Simulation summary

## HgZnSSe in R3m, No. 160, (0001) plane strained biaxially by +1%
Stillinger-Weber (force field) results
mean atomic volume: 24 Å^3/atom